Calculated properties

Ba2Zn2AsSbF2 (No. 99) | r2SCAN | E_f: -2.05 eV atom⁻¹
NbB4 (No. 71) | PBEsol | lowest zone-centre optic mode frequency (negative when imaginary): 330.2 cm⁻¹
triclinic strontium magnesium molybdenum oxide | PBEsol | lowest zone-centre optic mode frequency (negative when imaginary): 28.06 cm⁻¹
R-13 (No. 36), at a pressure of 2 GPa | r2SCAN+D3(BJ)-ATM | cell volume per atom: 13.7 Å³ per atom
RhAl3S6 (No. 148) | WC | E_f: -0.92 eV atom⁻¹
Mo2WRu3Ni6 (No. 12), -1.2% (001) biaxial strain | HISS | cell volume per atom: 11.9 Å³ per atom
Ti4AuZn (No. 123) | optB88-vdW (remark: doubtful: it includes the strain energy of another functional's geometry) | E_f: -0.27 eV atom⁻¹
Mg2Pb5S4Se3 (No. 160) | HISS | calculated lowest direct band-gap energy E_dir: 1.307 eV | hole eff. mass (directional harmonic avg.): 0.207 m₀
SrZrPd2 (P4/mmm) | PBEsol+DMFT | max. long-lived d moment (PM state): 0.020 μ_B | maximum short-time (τ = 0) d-shell moment: 0.693 μ_B | quasi-particle mass in units of the bare band mass: 1.005
Nb2AsP (No. 44) | PBEsol | isotropic Poisson ratio (VRH): 0.261 | polycrystalline longitudinal sound velocity: 6.702 km s⁻¹ | vt (polycrystal): 3.810 km s⁻¹ | Debye temperature from elastic constants: 496.9 K
In3RhGa2 (Immm) | MS-PBEl | density of electronic states g(E) within roughly 0.2 eV on either side of the Fermi level: 0.411 states/eV per atom
layered lithium niobite, +1% (10-10) biaxial strain | HSE06 | lowest zone-centre optic mode frequency (negative when imaginary): 62.78 cm⁻¹
Pb2STe (No. 122) | r2SCAN | crystallographic density Dx: 5.745 g/cc | mean nearest-neighbour distance: 2.930 angstrom | a: 6.910 angstrom | c: 13.90 angstrom | mean distance between the lead site and the 4 closest atoms: 3.006 angstrom
Y2Ru4Ge2AsP (No. 38) | HSE06 | calculated VBM–CBM gap: 0.00 eV
Rh2Sn3Ge (No. 42) | PBEsol (remark: without LO-TO splitting) | highest optical phonon frequency at Γ: 247 cm⁻¹
GaAl4As4Sb (I-4m2) | HSE06 | calculated VBM–CBM gap: 1.62 eV